Simulation summary

Al(CH3CH(CH2)CH3)2(dmap) adsorbed on Al-terminated NiAl(100), dmap: 1-dimethylamino-2-propoxide by rev-vdW-DF2 => shortest bond from adsorbate Al to surface Al 2.67 Å, shortest bond from adsorbate O to surface Al 1.86 Å, shortest bond from adsorbate N to surface Al 2.20 Å, longest Al-C bond length within the adsorbate 2.02 Å, longest C-C bond length within the adsorbate 1.54 Å, Al-O bond length within the adsorbate 1.95 Å